Simulation summary

When MgTiO3 in C2/m (+3% biaxial strain in the (001) plane, other dimensions held) is calculated with r2SCAN, the calculated minimum direct energy gap is 3.285 eV. Measurements on unstrained MgTiO3 (geikielite, R-3) find a band gap of 3.7 eV.